Simulation summary

Calculations on Cr1 Mo7 N8 (space group Cm, No. 8) ((001) biaxial strain, ε = -1.5%) with DFT (PBE) yield an average volume per atom of 9.7 Å³ per atom.
Calculations on Co1 Ni2 Pt1 Si4 (space group Pm, No. 6) with DFT (PBEsol) yield an average volume per atom of 12.5 Å³ per atom.